Computed values

Calculations on Cu4PtAg4 [I4/mmm] with EAM (force field) yield a C44 of 63.45 GPa, a Γ-point frequency of the computational cell's topmost phonon branch of 193.4 cm^-1, a VRH Poisson's ratio of 0.360, an isotropic aggregate V_P of 3.988 km/s, a S-wave velocity of the polycrystalline material of 1.867 km/s and a θ_D from the mean sound velocity of 255.6 K.
With DFT (r2SCAN), we obtain for calcium fluoride [P4_2/mnm, tetragonal] a C44 of 25.57 GPa and a VRH Poisson's ratio of 0.353. Experiment gives CaF2 (fluorite, Fm-3m) a Poisson's ratio of 0.283 (298 K, Hill average of single-crystal constants, pulse ultrasonic).
With SevenNet-l3i5 (machine-learned potential), we obtain for RbLaTl2Br6 [R3] a C44 of 4.77 GPa and a VRH Poisson's ratio of 0.390.
Calculations on YZnSbO [P4/nmm, tetragonal] with MACE-MPA-0 (machine-learned potential) yield a C44 of 14.15 GPa and a VRH Poisson's ratio of 0.370.
Calculations on Mn7P4 [P-6m2, hexagonal] with PET-OMat-S (machine-learned potential) yield a C44 of 106.9 GPa, a VRH Poisson's ratio of 0.260, an isotropic aggregate V_P of 6.534 km/s, a S-wave velocity of the polycrystalline material of 3.720 km/s and a θ_D from the mean sound velocity of 538.9 K.
Calculations on MgZnCdHgTe4 [I-4, tetragonal] with MACE-MPA-0+D3(BJ) (machine-learned potential) yield a C44 of 20.07 GPa, a Γ-point frequency of the computational cell's topmost phonon branch of 249.2 cm^-1, an energy of mixing ΔE_mix (reference states: MgCd2HgTe4 and MgZn2HgTe4, both in space group I-4) of 1.217 meV/atom, a VRH Poisson's ratio of 0.357, an isotropic aggregate V_P of 3.246 km/s and a S-wave velocity of the polycrystalline material of 1.530 km/s.
Calculations on La2YO3 [P-3m1, trigonal] with SevenNet-0 (machine-learned potential) yield a C44 of 56.42 GPa, a VRH Poisson's ratio of 0.329, an isotropic aggregate V_P of 5.065 km/s, a S-wave velocity of the polycrystalline material of 2.557 km/s and a θ_D from the mean sound velocity of 337.3 K.
Calculations on TiFePt2 [I4/mmm, tetragonal] with PET-OMat-S (machine-learned potential) yield a C44 of 113.2 GPa, a VRH Poisson's ratio of 0.248, an isotropic aggregate V_P of 4.532 km/s, a S-wave velocity of the polycrystalline material of 2.624 km/s and a θ_D from the mean sound velocity of 355.7 K.
Calculations on W3Te4 [R-3] with PET-OMat-S (machine-learned potential) yield a C44 of 29.35 GPa, a VRH Poisson's ratio of 0.320, an isotropic aggregate V_P of 2.629 km/s, a S-wave velocity of the polycrystalline material of 1.352 km/s and a θ_D from the mean sound velocity of 151.6 K.
With MACE-MPA-0 (machine-learned potential), we obtain for SrBi2HfS6 [R3, rhombohedral] a C44 of 19.61 GPa, a Γ-point frequency of the computational cell's topmost phonon branch of 305.2 cm^-1, a VRH Poisson's ratio of 0.373, an isotropic aggregate V_P of 3.622 km/s, a S-wave velocity of the polycrystalline material of 1.628 km/s and a θ_D from the mean sound velocity of 182.5 K.
With PET-OMAD-S (machine-learned potential), we obtain for SrYAu2Zn2 [P-3m1, trigonal] a C44 of 17.17 GPa, a VRH Poisson's ratio of 0.340, an isotropic aggregate V_P of 3.186 km/s, a S-wave velocity of the polycrystalline material of 1.567 km/s and a θ_D from the mean sound velocity of 186.4 K.
With PET-OMat-S (machine-learned potential), we obtain for Cs2TaCl6 [P-3m1, trigonal] a C44 of 1.56 GPa, a VRH Poisson's ratio of 0.321, an isotropic aggregate V_P of 1.942 km/s, a S-wave velocity of the polycrystalline material of 0.996 km/s and a θ_D from the mean sound velocity of 103.7 K.
With MACE-MPA-0 (machine-learned potential), we obtain for Sr3Zn2Ga [P-3m1, trigonal] a C44 of 19.83 GPa, a Γ-point frequency of the computational cell's topmost phonon branch of 117.8 cm^-1, a VRH Poisson's ratio of 0.201, an isotropic aggregate V_P of 3.648 km/s, a S-wave velocity of the polycrystalline material of 2.231 km/s and a θ_D from the mean sound velocity of 235.4 K.
Calculations on Mg2In3 [R-3m, rhombohedral] with PET-MAD-S 1.6 (machine-learned potential) yield a C44 of 12.73 GPa, a VRH Poisson's ratio of 0.359, an isotropic aggregate V_P of 3.228 km/s, a S-wave velocity of the polycrystalline material of 1.513 km/s and a θ_D from the mean sound velocity of 177.2 K.
With EAM (force field), we obtain for Ti3Co2Al [P4/mmm, tetragonal] a C44 of 60.78 GPa, a VRH Poisson's ratio of 0.344, an isotropic aggregate V_P of 5.531 km/s, a S-wave velocity of the polycrystalline material of 2.696 km/s and a θ_D from the mean sound velocity of 363.8 K.
Calculations on La2Pd6B [P-3m1, trigonal] with SevenNet-0 (machine-learned potential) yield a C44 of 19.28 GPa, a VRH Poisson's ratio of 0.399, an isotropic aggregate V_P of 3.727 km/s, a S-wave velocity of the polycrystalline material of 1.528 km/s and a θ_D from the mean sound velocity of 196.2 K.
Calculations on InAuCuBi [P3m1, trigonal] with PET-MAD-S 1.6 (machine-learned potential) yield a C44 of 27.02 GPa, a VRH Poisson's ratio of 0.373, an isotropic aggregate V_P of 3.128 km/s, a S-wave velocity of the polycrystalline material of 1.410 km/s and a θ_D from the mean sound velocity of 169.5 K.
With GAM, we obtain for NaBC [P-6m2, hexagonal] a C44 of 46.35 GPa, a VRH Poisson's ratio of 0.178, an isotropic aggregate V_P of 10.34 km/s, a S-wave velocity of the polycrystalline material of 6.474 km/s and a θ_D from the mean sound velocity of 998.9 K.
Calculations on LaRh6Sn4 [P-6m2] with PET-OMAD-S (machine-learned potential) yield a C44 of 64.05 GPa and a VRH Poisson's ratio of 0.365.
Calculations on Tl2WBr6 [I4/m, tetragonal] with PET-OMAD-S (machine-learned potential) yield a C44 of 5.17 GPa, a VRH Poisson's ratio of 0.364, an isotropic aggregate V_P of 1.923 km/s, a S-wave velocity of the polycrystalline material of 0.889 km/s and a θ_D from the mean sound velocity of 96.88 K.
Calculations on MgYAuAg [F-43m] with DFT (PBEsol) yield a C44 of 22.78 GPa, a VRH Poisson's ratio of 0.387, an isotropic aggregate V_P of 3.621 km/s, a S-wave velocity of the polycrystalline material of 1.556 km/s and a θ_D from the mean sound velocity of 192.4 K.
With SevenNet-l3i5+D3(BJ) (machine-learned potential), we obtain for zirconium germanate [I4_1/amd, tetragonal] a C44 of 76.78 GPa, a VRH Poisson's ratio of 0.323, an isotropic aggregate V_P of 7.642 km/s, a S-wave velocity of the polycrystalline material of 3.911 km/s and a θ_D from the mean sound velocity of 569.6 K.
With SevenNet-0 (machine-learned potential), we obtain for Ti4RhAg [P4/mmm, tetragonal] a C44 of 34.57 GPa, a VRH Poisson's ratio of 0.396, an isotropic aggregate V_P of 5.041 km/s, a S-wave velocity of the polycrystalline material of 2.094 km/s and a θ_D from the mean sound velocity of 276.5 K.
Calculations on Co3Pt4Cu [P4/mmm] with EAM (force field) yield a C44 of 93.42 GPa, a VRH Poisson's ratio of 0.371, an isotropic aggregate V_P of 4.331 km/s, a S-wave velocity of the polycrystalline material of 1.959 km/s and a θ_D from the mean sound velocity of 280.6 K.
Calculations on FePt4Pd [P4/mmm, tetragonal] with MACE-MPA-0 (machine-learned potential) yield a C44 of 87.21 GPa, a VRH Poisson's ratio of 0.354, an isotropic aggregate V_P of 4.362 km/s, a S-wave velocity of the polycrystalline material of 2.071 km/s and a θ_D from the mean sound velocity of 280.6 K.
With DFT (PBEsol), we obtain for SrSe3 [P-42_1m, tetragonal] a C44 of 26.52 GPa, a Γ-point frequency of the computational cell's topmost phonon branch of 239.4 cm^-1, a median energy of optical transitions of 3.310 eV, a VRH Poisson's ratio of 0.234, an isotropic aggregate V_P of 3.726 km/s and a S-wave velocity of the polycrystalline material of 2.195 km/s.
With PET-OMAD-S (machine-learned potential), we obtain for Sr2CaAg6 [P6/mmm, hexagonal] a C44 of 18.92 GPa, a VRH Poisson's ratio of 0.322, an isotropic aggregate V_P of 3.227 km/s, a S-wave velocity of the polycrystalline material of 1.655 km/s and a θ_D from the mean sound velocity of 190.0 K.
Calculations on LuTeH [P-6m2, hexagonal] with DFT (r2SCAN) yield a C44 of 65.49 GPa, a VRH Poisson's ratio of 0.200, an isotropic aggregate V_P of 4.131 km/s, a S-wave velocity of the polycrystalline material of 2.530 km/s and a θ_D from the mean sound velocity of 314.9 K.
With PET-OMat-S+D3(BJ) (machine-learned potential), we obtain for In3GaSe4 [P3m1, trigonal] a C44 of 9.37 GPa and a VRH Poisson's ratio of 0.265.
With MACE-MPA-0 (machine-learned potential), we obtain for FeCo2Ni2 [R3m, rhombohedral] a C44 of 73.99 GPa, a VRH Poisson's ratio of 0.300, an isotropic aggregate V_P of 5.861 km/s, a S-wave velocity of the polycrystalline material of 3.135 km/s and a θ_D from the mean sound velocity of 466.3 K.
With PET-MAD-S 1.6 (machine-learned potential), we obtain for Sr2Sc2Bi2S [I4/mmm, tetragonal] a C44 of 20.51 GPa, a VRH Poisson's ratio of 0.249, an isotropic aggregate V_P of 3.666 km/s, a S-wave velocity of the polycrystalline material of 2.119 km/s and a θ_D from the mean sound velocity of 226.7 K.
Calculations on LaAg2SnGe [I4mm, tetragonal] with PET-OMAD-S (machine-learned potential) yield a C44 of 34.19 GPa, a VRH Poisson's ratio of 0.328, an isotropic aggregate V_P of 3.752 km/s, a S-wave velocity of the polycrystalline material of 1.900 km/s and a θ_D from the mean sound velocity of 226.2 K.